DFT results

A (010)-oriented surface of Ba2PbO4 (barium orthoplumbate) (space group Cmce) was studied in r2SCAN, where its surface formation energy equals 0.60 J/m². Within LDA, the (0001) surface of NaSc7Zr2N10 (space group R3m) is found to have a surface formation energy of 1.18 J/m². Within r2SCAN, the Ca3Ag2Al7(11-26) surface (space group R-3m) is found to have a surface formation energy of 1.02 J/m². the Mn4AlB4(121) surface (space group Immm) was studied in r2SCAN, where its surface formation energy equals 2.16 J/m².